Computed values

r2SCAN meta-GGA run on monoclinic Mo3Lu2O12 (C2/c) finished: hole effective mass at 8° from the c axis = 3.3 m0, hole eff. mass (b direction) = 6.2 m0, hole effective mass at 8° from the normal to the bc plane = 9.4 m0
r2SCAN+rVV10 run on triclinic C12H9AuCl3N3 (P-1) finished: effective mass of holes in a direction inclined at 4° to [11−1] = 6.1 m0, effective mass of holes in a direction inclined at 8° to [111] = 9.3 m0
r2SCAN+rVV10 run on Cs6AuH3Br2 (C2/m) finished: hole eff. mass (b direction) = 1.4 m0, hole mass parallel to the c-axis = 1.9 m0, effective mass of holes normal to the (100) plane = 13 m0
r2SCAN+U+rVV10 run on monoclinic Mo2WO8 (C2/m) finished: hole eff. mass (b direction) = 0.55 m0, a-axis hole mass m_h,a = 1.1 m0
r2SCAN+U run on orthorhombic Am3FeO6 (Cmc21) finished: a-axis hole mass m_h,a = 1.6 m0, hole eff. mass (b direction) = 3.8 m0, hole mass parallel to the c-axis = 4.3 m0
r2SCAN+rVV10 run on leiteite ZnAs2O4 finished: hole effective mass at 2° from the normal to the bc plane = 2.4 m0, hole effective mass at 2° from the c axis = 4.0 m0, hole eff. mass (b direction) = 5.7 m0
r2SCAN meta-GGA run on orthorhombic InCsSiO4 (Imm2) finished: a-axis hole mass m_h,a = 2.6 m0, hole mass parallel to the c-axis = 3.5 m0, hole eff. mass (b direction) = 30 m0
r2SCAN+U+rVV10 run on hexagonal NiCsI3 (P63/mmc) finished: m_h (∥ ab) = 1.0 m0, hole mass parallel to the c-axis = 1.5 m0
r2SCAN+U+rVV10 run on orthorhombic CrF5 (P212121) finished: a-axis hole mass m_h,a = 8.7 m0
r2SCAN meta-GGA run on orthorhombic NbSrO2N (Ima2) finished: a-axis hole mass m_h,a = 0.21 m0, hole eff. mass (b direction) = 1.6 m0, hole mass parallel to the c-axis = 18 m0
r2SCAN+rVV10 run on ZnSnGe2Cl8 (P-1) finished: effective mass of holes in a direction inclined at 19° to [11−1] = 1.9 m0, effective mass of holes in a direction inclined at 16° to [1−1−1] = 2.5 m0, effective mass of holes in a direction inclined at 19° to [101] = 5.3 m0
r2SCAN meta-GGA run on triclinic AlAg2BaF8 (P-1) finished: m_h* (8° from b*) = 4.9 m0, effective mass of holes in a direction inclined at 4° to [10−1] = 10 m0, effective mass of holes in a direction inclined at 21° to [101] = 13 m0
r2SCAN meta-GGA run on tetragonal MnSr2Te2F2 (P-4m2) finished: m_h (∥ ab) = 0.63 m0
r2SCAN+rVV10 run on triclinic Ga2CdSe3S (P1) finished: effective mass of holes in a direction inclined at 7° to [011] = 0.52 m0, effective mass of holes in a direction inclined at 13° to [110] = 1.2 m0, effective mass of holes in a direction inclined at 14° to [1−11] = 3.0 m0
r2SCAN+U+rVV10 run on Mo2OF8 (C2/m) finished: hole effective mass at 8° from the c axis = 7.5 m0, hole eff. mass (b direction) = 44 m0
r2SCAN meta-GGA run on rhombohedral Pd2KO3 (R-3m) finished: m_h (∥ ab) = 1.6 m0
r2SCAN+rVV10 run on tetragonal Al2BaSe4 (P4/nbm) finished: m_h (∥ ab) = 1.0 m0, hole mass parallel to the c-axis = 1.5 m0
r2SCAN meta-GGA run on monoclinic VUAgO6 (P21/c) finished: effective hole mass along a direction 5° from the a axis = 5.0 m0, hole eff. mass (b direction) = 14 m0, hole eff. mass (5° from ab-plane normal) = 15 m0
r2SCAN+rVV10 run on tetragonal MgAc2N2I2 (I4/mmm) finished: m_h (∥ ab) = 0.68 m0
r2SCAN meta-GGA run on monoclinic Pd2CdNa2O6 (C2/m) finished: hole eff. mass (b direction) = 2.3 m0, effective mass of holes in a direction inclined at 14° to [10−1] = 2.4 m0, effective mass of holes in a direction inclined at 10° to [101] = 8.4 m0
r2SCAN+rVV10 run on hexagonal Rb3P (P63/mmc) finished: m_h (∥ ab) = 2.3 m0, hole mass parallel to the c-axis = 3.4 m0
r2SCAN+rVV10 run on triclinic C5H4Br13Cu5N (P-1) finished: effective mass of holes at 9° to the b-axis = 3.0 m0, hole eff. mass (10° from ab-plane normal) = 15 m0
r2SCAN+U run on tetragonal Ruddlesden–Popper Mn2Ca3O7 finished: m_h (∥ ab) = 2.5 m0, hole mass parallel to the c-axis = 1.1 m0
r2SCAN meta-GGA run on monoclinic NbAlO4 (C2/m) finished: hole eff. mass (b direction) = 5.5 m0, effective hole mass along a direction 2° from the a axis = 6.6 m0
r2SCAN+U run on CsGeVF6 (P1) finished: effective hole mass along a direction 4° from the a axis = 8.8 m0
r2SCAN+rVV10 run on monoclinic As4Se2S3 (C2/c) finished: hole effective mass along [10−1] = 0.33 m0, effective mass of holes in a direction inclined at 8° to [101] = 1.1 m0, hole eff. mass (b direction) = 5.4 m0
r2SCAN+rVV10 run on orthorhombic SiSe2 (Ibam) finished: hole mass parallel to the c-axis = 1.1 m0, a-axis hole mass m_h,a = 1.2 m0, hole eff. mass (b direction) = 3.4 m0
r2SCAN+rVV10 run on orthorhombic Cd2RbCl5 (Cmcm) finished: hole mass parallel to the c-axis = 0.51 m0, hole eff. mass (b direction) = 7.8 m0, a-axis hole mass m_h,a = 36 m0
r2SCAN meta-GGA run on rhombohedral TlAtO3 (R3m) finished: m_h (∥ ab) = 0.49 m0, hole mass parallel to the c-axis = 0.33 m0
r2SCAN+U run on tetragonal V4Rb2O9 (P42/m) finished: m_h (∥ ab) = 11 m0
r2SCAN+rVV10 run on monoclinic NpNa2Cs2S4 (C2/m) finished: hole eff. mass (b direction) = 2.0 m0, hole effective mass at 2° from the c axis = 16 m0, hole effective mass at 2° from the normal to the bc plane = 27 m0
r2SCAN+rVV10 run on orthorhombic C14H14MnN4O4 (Iba2) finished: hole mass parallel to the c-axis = 20 m0